Simulation summary

Q: What does LAK on r²SCAN geometries give for a Zn atom (bonded to 4 O; 3.96 Å from the defect) at an O vacancy with one H 2.5 Å away (charge -1; as H on metal; the missing O was bonded to 2 In, 1 Ga and 1 Zn; the metals nearest to the vacant site are In at 1.8 Å, In at 1.9 Å, In at 2.7 Å, In at 3.3 Å and Ga at 3.6 Å) in amorphous multicomponent oxide with In, Ga and Zn cations in a mole ratio of 5:1:3 (remark: such values missed their lab check; a learned potential made the glass; it may ionize in a larger cell; metals trap two of the electrons, and in HSE06 such forms are almost never as stable as charge +1)?
A: The nuclear quadrupole coupling constant C_Q of ⁶⁷Zn is 13.4 MHz.

Q: What does r²SCAN molecular dynamics give for one impact of a neutral 25 eV Ar atom on initially bare Si(100), with buckled dimers (p(2×2)), after adding 16.9 F per nm² (incident along the normal, aimed at a point 0.1 Å from the highest Si atom, on a line that passes 1.43 Å from F 0.7 Å above the top and 1.53 Å from F 0.7 Å above the top, slab at 0 K) (remark: one trajectory, not a mean)?
A: The maximum depth d_max of Ar below the topmost host atom (negative above it) is -1.36 Å, the projectile–F distance of closest approach is 1.88 Å and the projectile–Si distance of closest approach is 1.57 Å.

Q: What does B2GP-PLYP-D3(BJ)//ωB97X-D3(BJ) give for the gas-phase ion-pair formation e⁻ + Te(NMe2)(OH) → Te(OH)⁻ + NMe2⁺ (rearranged) + e⁻ (remark: not checked against measurements)?
A: The thermochemical onset at 0 K is 5.99 eV.

Q: What does hybrid DFT (HSE06) give for an added F atom (bonded to 2 Hf at 2.07 to 2.24 Å with an angle of 139°; 0.3 Å into the amorphous SiO2 from the interface) at an O vacancy with added 2 F (charge 0; 0.8 Å into the amorphous HfO2 from the interface) in a stack of amorphous HfO2 on amorphous SiO2 (remark: one small model of the interface; includes a wider rearrangement of the stack)?
A: The F IAO charge (ground state) is -0.50 e.

Task: estimate the DFT (r2SCAN) result for diffusion of interstitial I in Ni₃Al in Pm-3m (kick-out geometry at rest (I replaces Al, which is ejected), at the highest saddle point of 3D diffusion, nearest neighbours 8 Ni + 4 Al, Ni host atoms relaxed off their sites) (remark: run without spin, though r2SCAN would give the crystal moments).
Answer: QTAIM atomic charge q(I) -0.48 e and V_Bader(I) 19.3 Å³

Task: estimate the r²SCAN on HSE06 geometries result for Tc on Ge's site in rutile GeO2 in P42/mnm (charge 0, spin 3/2, about D2h symmetry, nucleus: O with 2 Ge at 1.86 to 1.89 Å and 1 Tc at 1.97 Å, 1.97 Å from the atom with the most spin, mean of 4 alike).
Answer: ¹⁷O nuclear quadrupole coupling e²Qq/h 6.55 MHz and net spin within the atom's Voronoi cell 0.099 electrons

Task: estimate the HSE06 ΔSCF on r²SCAN+rVV10 geometries result for a B atom (bonded to 3 Cl, and to O of the surface) of intact adsorbed BCl3 on surface-fluorinated monoclinic HfO₂(001) bearing 7.6 bridging fluorine atoms per square nanometer (coverage 0.95 × 10¹⁴ cm⁻²) (remark: its lab check passed, but had no case like this; one of several forms of this termination; the surface is metastable, as it has a lower form; partly dissociated, with a bond stretched by over 18%).
Answer: B 1s core ionization energy (relative to the vacuum level of the surface with no adsorbate, calibrated using one experimental peak) 198.20 eV

Task: estimate the PBEsol ΔSCF on r²SCAN+rVV10 geometries result for a Cl atom (in Cl4W; bonded to W, and to 2 Ru of the surface; Cl-W 2.57 Å, Cl-surface Ru 2.51 to 2.62 Å) of reacted WCl6 (split into Cl4W (on O and Ru) and 2 × Cl (on Ru)) on Ru(0001) with one hcp-bound O atom per four top-layer Ru atoms (2×2 periodicity) (coverage 0.99 × 10¹⁴ cm⁻²) (remark: not checked against measurements; other products may be lower).
Answer: Cl 2p3/2 binding energy shift relative to Cl bonded to W in gas-phase WCl₆ (work function of the adsorbate-free surface added) -1.33 eV

Task: estimate the HSE06 on r²SCAN geometries result for a Ga atom (bonded to 4 O; 3.37 Å from the defect) at an O vacancy (charge +2; the missing O was bonded to 2 Ga and 1 Zn; nearest metals Ga at 1.9 Å, Zn at 2.1 Å, Ga at 2.6 Å, Ga at 3.4 Å and Ga at 3.4 Å) in amorphous In-Ga-Zn oxide (In:Ga:Zn = 1:4:1) (remark: such values missed their lab check; a learned potential made the glass; includes a lasting rearrangement of the glass; the sign means little, as η is near 1).
Answer: nuclear quadrupole coupling constant C_Q of ⁷¹Ga 10.5 MHz

Task: estimate the PBEsol at r²SCAN's lattice result for N on P's site next to Te on P's site in zinc-blende GaP in F-43m (charge +1, Cs symmetry, local vibrational mode: the 2nd highest of 3).
Answer: harmonic frequency calculated in the 64-atom host supercell with one k-point 471 cm^-1

Q: What does PBEsol ΔSCF on r²SCAN+rVV10 geometries give for a C atom (in C16H36MgN4; bonded to 3 H and C; C-C 1.50 Å; one of 2 alike) of reacted bis(N,N'-diisopropylacetamidinato)magnesium (turned into C16H36MgN4 (with H2 from the slab, on O)) on α-cristobalite SiO₂ (101) with silanol number α_OH = 4.9 nm⁻² (single silanols) (coverage 0.61 × 10¹⁴ cm⁻²) (remark: not checked against measurements; other products may be lower)?
A: The core-level C 1s binding-energy shift (relative to C bonded to 3 H and C in gaseous Mg(iPr-amd)2, C-C 1.51 Å) is 1.04 eV.

Task: estimate the rev-vdW-DF2 result for a 4-atom Pt cluster on β-Si3N4(10-10) with 4.5 NH2 and 4.5 NH per nm² (lowest form found, unreacted with the surface) (remark: the same calculation in r2SCAN+rVV10 missed its lab check; rests on an intact structure that is metastable against reacting with the surface).
Answer: energy per atom above the bulk-metal reference 1.83 eV and fragmentation energy into adsorbed clusters of 2 and 2 atoms 2.95 eV

Task: estimate the DD-PBE0 on HSE06 geometries result for Si on As's site next to a vacancy of As in zinc-blende GaAs in F-43m (charge +1, spin 1/2, about Cs symmetry, nucleus: Ga with 4 As at 2.45 to 2.47 Å, 4.02 Å from the atom with the most spin, mean of 2 alike) (remark: this charge is never the stable one).
Answer: net spin within the atom's Voronoi cell 0.015 electrons

Task: estimate the RPBE//rev-vdW-DF2 result for the reaction Si3H8* → SiH3SiH2SiH2* + H* on Si-terminated tetragonal WSi2(112) precovered with 14.5 Si per nm² (1.24 nm² cell) (remark: the surface itself rearranges; the layer rearranges into a lower form than its reference; an adsorbed state may be short-lived; the barrier may be far too high, as the path may not begin at the reactant's lowest pose; the search may have missed a lower arrangement of the layer; the reactant is unbound in this method, so this means little).
Answer: activation barrier relative to the adsorbed reactant 0.60 eV

Task: estimate the PBEsol on HSE06 geometries result for a Si dangling bond (backed by three Si) (charge -1; 0.2 Å into the Si from the Si/SiO2 interface at the channel's upper face; nearest its centre are Si at 0.0 Å, Si at 2.4 Å and Si at 2.4 Å) in a stack of Hf₀.₅Zr₀.₅O₂/SiO₂ on a (001)-oriented silicon substrate (remark: atoms' shifts narrowly missed their lab check; one small model of the interface).
Answer: defect-induced O 1s core-level binding-energy shift without final-state effects, for an individual atom 4.4 Å from the defect centre -0.21 eV

Q: What does DFT (r2SCAN) give for the (V(Al) + S(N)) complex in w-AlN (spin state with total moment 3 μB for defect charge +1 and 2 μB for defect charge 0) (remark: the spin is unsure; this method missed its lab check)?
A: The (+/0) donor level above the valence band is 1.07 eV and the (+/0) donor level below the conduction band is 3.84 eV.